1. V4CuAgGa2 [#6]: r2SCAN transverse elastic wave velocity in the polycrystal 2.763 km/s, elastic Debye temperature θD 383.1 K
2. Ti3Cr3Si2 [#155]: MACE-MPA-0 (machine-learned potential) transverse elastic wave velocity in the polycrystal 4.247 km/s, elastic Debye temperature θD 596.2 K
3. Ta6Ag3Au [#38]: SevenNet-l3i5 (machine-learned potential) transverse elastic wave velocity in the polycrystal 1.619 km/s, elastic Debye temperature θD 206.6 K
4. HfZrIr6Ge8 [#8]: PET-OMat-S (machine-learned potential) transverse elastic wave velocity in the polycrystal 1.978 km/s, elastic Debye temperature θD 257.1 K
5. CdPb5S6 [#12]: PBEsol transverse elastic wave velocity in the polycrystal 1.939 km/s, elastic Debye temperature θD 221.3 K
6. TaMo5Ir6 [Pmm2]: MACE-MPA-0 (machine-learned potential) transverse elastic wave velocity in the polycrystal 3.071 km/s, elastic Debye temperature θD 411.9 K
7. HgSb2S2Cl2 [#12]: r2SCAN transverse elastic wave velocity in the polycrystal 1.164 km/s, elastic Debye temperature θD 126.7 K
8. Sr6LiMgPd6 [C2/m]: PET-MAD-S 1.6 (machine-learned potential) transverse elastic wave velocity in the polycrystal 1.892 km/s, elastic Debye temperature θD 213.6 K
9. LiCa2Y3S6 [#12]: PET-OMat-S (machine-learned potential) transverse elastic wave velocity in the polycrystal 3.467 km/s, elastic Debye temperature θD 411.0 K
10. Ta5Nb3Ru [#44]: PET-OMat-S (machine-learned potential) transverse elastic wave velocity in the polycrystal 1.901 km/s, elastic Debye temperature θD 245.3 K
11. Cu4C4N4SeS3 [Cm]: PET-OMAD-S (machine-learned potential) transverse elastic wave velocity in the polycrystal 2.298 km/s, elastic Debye temperature θD 298.1 K
12. Hf3Zr5In2Bi2 [Imm2]: SevenNet-0 (machine-learned potential) transverse elastic wave velocity in the polycrystal 1.598 km/s, elastic Debye temperature θD 188.8 K